First-principles data

MACE-MPA-0 (machine-learned potential) gives AlCoNiCu in Pmmm a mean atomic volume of 11.6 Å³/atom.